First-principles data

We ran SevenNet-l3i5 (machine-learned potential) on YNi₃Rh₂ in P6/mmm (remark: doubtful: the cell and its end members may not have kept one structure) and found that its mixing enthalpy with respect to P6/mmm YNi₅ and P6/mmm YRh₅ is 35.97 meV per atom.

When YNiRh4 in Cmmm is calculated with rSCAN (remark: doubtful: the cell and its end members may not have kept one structure), the mixing enthalpy with respect to P6/mmm YNi₅ and P6/mmm YRh₅ is -6.807 meV per atom.